Computed values

With PBE+D3(BJ), we obtain for a 2D sheet of moly disulfide (two layers, turned 180°, S over Mo) an ionization energy of 5.44 eV.

Calculations on trigonal HfCrCN (P3m1, trigonal) with HSE03 (remark: not the ground state) yield a largest spin moment on one atom of 2.391 μB.

Calculations on YTaGe2 (Pmc21) with LDA yield a density of states within about 0.4 eV of the Fermi level of 0.387 states/eV per atom.

Calculations on tetragonal Cd4S2TeSe (P-4m2, tetragonal) (1 + 1 superlattice) with WC yield a hole mass (harmonic mean over directions) of 0.148 m_e.

With MS2, we obtain for monoclinic Zr4CN3 (C2/m, monoclinic) a density of states within about 0.4 eV of the Fermi level of 0.287 states/eV per atom.

With MACE-MPA-0 (machine-learned potential), we obtain for rhombohedral InSc2AlO6 (R3, rhombohedral) an energy of formation of -3.01 eV/atom.

With PET-MAD-S 1.6 (machine-learned potential), we obtain for monoclinic Pb2Sn2S2TeSe (Pm, monoclinic) (1 + 1 superlattice) a shear modulus (Hill average) of 11.05 GPa and a Young's modulus (Hill average) of 28.35 GPa.

With HSE06, we obtain for a 2D sheet of indium(II) selenide (two layers, turned 180°, Se over Se) an ionization energy of 6.19 eV.

With SevenNet-l3i5 (machine-learned potential), we obtain for tetragonal Hf2SiGeO8 (I-4, tetragonal) a shear modulus (Hill average) of 90.09 GPa, a Young's modulus (Hill average) of 238.5 GPa, an elastic constant C11 of 386.3 GPa, an elastic constant C12 of 182.8 GPa, an elastic constant C13 of 147.6 GPa and an elastic constant C33 of 318.5 GPa.

Calculations on rhombohedral GaAlAsSb (R3m, rhombohedral) with PET-OMAD-S (machine-learned potential) yield a volume of 25.6 Å³/atom.

With PBEsol, we obtain for YNiC2 (Amm2) (remark: doubtful: it includes the strain energy of another functional's geometry) an energy of formation of -0.40 eV/atom.

With MACE-MPA-0 (machine-learned potential), we obtain for Mn2FePdNi4 (P-4m2) (1 + 1 superlattice) an energy of formation of -0.05 eV/atom.